Within r2SCAN molecular dynamics, one impact of a neutral 50 eV Ar atom on bare Cu(111) surface (incident at 30° from the normal, on a line that passes 0.44 Å from Cu at the top and 1.77 Å from Cu at the top, slab at 0 K, depths below the host's highest atom, negative above it) (remark: one trajectory, not a mean) is found to have a kinetic energy of the target slab 130.2 fs into the simulation of 10.76 eV and a kinetic energy of the target slab 213.9 fs into the simulation of 9.38 eV.